Calculations on the reaction Rh(acac)(cod)* → Rh(cyclo[CH2CH2CHCHCH2CHCHCH])(acac)* + H* on Rh(111) precovered with 15.9 Zn per nm² (1.57 nm² cell, acac: acetylacetonate, cod: 1,5-cyclooctadiene) with harmonic transition-state theory on rev-vdW-DF2 (remark: this method missed its lab check on clean surfaces' barriers; may be too fast, as any rise to the separated fragments isn't counted) yield a log10 of the forward rate constant in s⁻¹ (200 °C) of -1.4, a log10 of the forward rate constant in s⁻¹ (300 °C) of 1.2, a log10 of the forward rate constant in s⁻¹ (400 °C) of 3.1 and a log10 of the reaction probability per collision from the gas (300 °C) of -9.9. With harmonic transition-state theory on RPBE//rev-vdW-DF2, we obtain for the surface reaction IrF6_ads → IrF5_ads + F_ads on Ir(211) with 7.3 × 10¹⁴ cm⁻² of preadsorbed CO (1.09 nm² cell) (remark: the layer has a lower arrangement that the search missed; the barrier may be too high, as the path starts above the reactants' lowest state; the layer rearranges into a higher form than its reference, and a lower one may exist; may be too fast, as any rise to the separated fragments isn't counted) a log10 of the forward rate constant in s⁻¹ (200 °C) of 2.7, a log10 of the forward rate constant in s⁻¹ (300 °C) of 4.4 and a log10 of the forward rate constant in s⁻¹ (400 °C) of 5.6. With harmonic transition-state theory on RPBE//rev-vdW-DF2, we obtain for the reaction Ru(CH2CHCH2)2(cod)* → Ru(CH2CHCH2)(cod)* + CH2CHCH2* on Ru(0001) precovered with 7.5 CO per nm² (1.59 nm² cell, cod: 1,5-cyclooctadiene) (remark: the barrier may be too high, as the path starts above the reactants' lowest state; the saddle has no imaginary mode on a rigid slab; a lower path may have been missed; the saddle is mainly another motion than the bond's breaking; may be too fast, as any rise to the separated fragments isn't counted; the reactant is unbound in this method, so this means little) a log10 of the forward rate constant in s⁻¹ (200 °C) of 13.0, a log10 of the forward rate constant in s⁻¹ (300 °C) of 13.1 and a log10 of the forward rate constant in s⁻¹ (400 °C) of 13.1.